When GeF2 [P2_12_12_1] is calculated with r2SCAN and r2SCAN+rVV10, the static permittivity is 18.4.
When K3PdH5 [P4/mbm] is calculated with DFT-r2SCAN, the static permittivity is 8.1.